Task: estimate the DFT-PBEsol result for trigonal Sc₃As₂Bi [#164].
Answer: density of states within about 0.2 eV of the Fermi level 0.322 states/eV per atom, shear modulus (Hill average) 40.79 GPa, Young's modulus (Hill average) 105.0 GPa, elastic constant C11 129.1 GPa, elastic constant C12 50.29 GPa and elastic constant C13 65.64 GPa

Task: estimate the r²SCAN+SOC result for tetragonal BaZnCd₃ [#107] (on the lattice of BaZnIn3).
Answer: density of states within about 0.2 eV of the Fermi level 0.670 states/eV per atom

Task: estimate the DFT-r2SCAN result for PbZnSnTe3 [Imm2].
Answer: density of states within about 0.2 eV of the Fermi level 0.112 states/eV per atom

Q: What does DFT (LDA) give for BaNiCu [P-6m2]?
A: The density of states within about 0.2 eV of the Fermi level is 0.633 states/eV per atom and the mean Fermi velocity is 3.825 10⁵ m/s.

Task: estimate the DFT-r2SCAN result for Pt3Cd [Pm-3m] (-0.8% biaxial strain in the (001) plane).
Answer: density of states within about 0.2 eV of the Fermi level 0.877 states/eV per atom, mean Fermi velocity 4.525 10⁵ m/s, energy relative to the unstrained cell 1.213 meV/atom and mean in-plane stress, positive in tension -1.574 GPa

Q: What does r²SCAN+rVV10 give for BaPdSb [P-6m2] (on the lattice of BaPdAs)?
A: The density of states within about 0.2 eV of the Fermi level is 0.534 states/eV per atom and the mean Fermi velocity is 5.255 10⁵ m/s.

Q: What does optB88-vdW give for trigonal Mg₆Pd₂Al [#164]?
A: The density of states within about 0.2 eV of the Fermi level is 0.284 states/eV per atom.

Q: What does DFT-r2SCAN give for Pb4Ge3Sn [Cm]?
A: The density of states within about 0.2 eV of the Fermi level is 0.448 states/eV per atom.

Task: estimate the SCAN+rVV10 result for Nb2S [P4/nmm].
Answer: density of states within about 0.2 eV of the Fermi level 0.617 states/eV per atom

Q: What does BLYP give for AlW4 [I4/m]?
A: The density of states within about 0.2 eV of the Fermi level is 0.526 states/eV per atom.

Q: What does DFT (LDA) give for LaTiGaGe2 [I-4m2] (remark: doubtful: the average over energy may be far from the value at the Fermi level itself, and can even change the other way)?
A: The density of states within about 0.2 eV of the Fermi level is 0.690 states/eV per atom.

Task: estimate the DFT-PBEsol result for Ba2Rh2Zn [R-3m] (remark: doubtful: the cell's symmetry or starting geometry may have kept it from a lower structure).
Answer: density of states within about 0.2 eV of the Fermi level 0.825 states/eV per atom

Q: What does BEEF-vdW give for tetragonal Zr₂SiAsTe₂ [#115]?
A: The density of states within about 0.2 eV of the Fermi level is 0.261 states/eV per atom.

Task: estimate the DFT-r2SCAN result for cubic Y₂ZnIn [#225] (+1.5% biaxial strain in the (110) plane).
Answer: density of states within about 0.2 eV of the Fermi level 0.649 states/eV per atom, mean Fermi velocity 3.788 10⁵ m/s, energy relative to the unstrained cell 4.555 meV/atom and mean in-plane stress, positive in tension 1.931 GPa

Task: estimate the r²SCAN+SOC result for Mo4PdSi5 [P4/mmm] (on the lattice of Ru4PdSi5) (remark: doubtful).
Answer: density of states within about 0.2 eV of the Fermi level 0.852 states/eV per atom

Q: What does HSE12s give for Sc2ZrN3 [Immm] (-1% uniaxial strain along [010])?
A: The density of states within about 0.2 eV of the Fermi level is 0.158 states/eV per atom, the energy relative to the unstrained cell is 1.696 meV/atom and the uniaxial stress, positive in tension is -4.830 GPa.